First-principles data

Q: What does DFT-HSE06 give for a regular Si-Si bond with added O near the interface of SiO<sub>2</sub> on relaxed Si<sub>0.25</sub>Ge<sub>0.75</sub>(001) (0.7 Å from interface 2 on the Si<sub>0.25</sub>Ge<sub>0.75</sub> side) (remark: one site in one model; not checked against measurements)?
A: The defect passivation energy with a reservoir of O<sub>2</sub> molecules and a mid-gap Fermi level in Si<sub>0.25</sub>Ge<sub>0.75</sub> (negative for an exothermic reaction) is -4.08 eV and the passivation reaction energy (negative if exothermic) from H2O, releasing H2 (Fermi level at mid-gap of Si0.25Ge0.75) is -1.47 eV.

Task: estimate the DFT-HSE06 result for a Ga DB (N_3 back-bonds) with added O near the Al<sub>2</sub>SiO<sub>5</sub>/GaN(0001) interface (depth 0.8 Å in the GaN, Ga-polar (0001) face against Al<sub>2</sub>SiO<sub>5</sub>, interface 1) (remark: one site in one model; the site was built around H, so may be tight; a lower structure may be missing; the passivant also bonds to other atoms; includes a wider rearrangement of the stack; not checked against measurements).
Answer: defect passivation energy with a reservoir of O<sub>2</sub> molecules and a mid-gap Fermi level in GaN (negative for an exothermic reaction) -1.70 eV and passivation reaction energy (negative if exothermic) from H2O, releasing H2 (Fermi level at mid-gap of GaN) 0.92 eV

Q: What does DFT-HSE06 give for (V_N + O) near the interface of polar-oriented Al<sub>0.25</sub>Ga<sub>0.75</sub>N with overlying Si<sub>3</sub>N<sub>4</sub> (interface 2, Al<sub>0.25</sub>Ga<sub>0.75</sub>N (000-1) (N face)/amorphous Si<sub>3</sub>N<sub>4</sub>, d = 1.4 Å into the Si<sub>3</sub>N<sub>4</sub>) (remark: one site in one model; not checked against measurements)?
A: The defect passivation energy with a reservoir of O<sub>2</sub> molecules and a mid-gap Fermi level in Al<sub>0.25</sub>Ga<sub>0.75</sub>N (negative for an exothermic reaction) is -4.81 eV and the passivation reaction energy (negative if exothermic) from H2O, releasing H2 (Fermi level at mid-gap of Al0.25Ga0.75N) is -2.20 eV.

Task: estimate the DFT-r2SCAN result for an N vacancy with added O near the interface of Si3N4 on the polar faces of GaN (1.4 Å into the GaN from interface 1, the Ga face, (0001), of GaN against Si3N4) (remark: one site in one model; not checked against measurements).
Answer: defect passivation energy with a reservoir of O<sub>2</sub> molecules and a mid-gap Fermi level in GaN (negative for an exothermic reaction) -5.29 eV and passivation reaction energy (negative if exothermic) from H2O, releasing H2 (Fermi level at mid-gap of GaN) -2.81 eV